the ZrMo2SiC4(11-20) surface (P3m1) (8.5 Å film) was studied in AM05 (remark: doubtful: it includes the strain energy of another functional's geometry), where its surface energy γ equals 2.19 J/m².